DFT results

At the r²SCAN level, an In atom (bonded to 6 O; to 4 O without the defect; 2.75 Å from the defect) at interstitial H (charge -1; as a hydroxyl; nearest metals In at 2.6 Å, In at 2.6 Å, In at 2.8 Å, In at 2.9 Å and In at 3.0 Å) in In₂O₃ in the amorphous phase (remark: not checked against measurements; a learned potential made the glass; it may ionize in a larger cell; metals trap two of the electrons, and in HSE06 such forms are almost never as stable as charge +1; includes a lasting rearrangement of the glass; without the cell's charged background, about 0.2 eV higher per unit of positive charge; with the core hole its sign may differ) shows an initial-state contribution to the In 1s binding energy shift from the average over In atoms in the defect-free film of 0.29 eV and an In 1s binding energy shift without final-state effects, relative to the same atom in the absence of the defect of -0.07 eV.